Formula  Space group  Functional  Surface energy [J/m²]
(331) CdPtMg surface  F-43m  DFT (r2SCAN)  0.90
(0001) Pa3AgO8 surface  P-3m1  r2SCAN+rVV10  0.64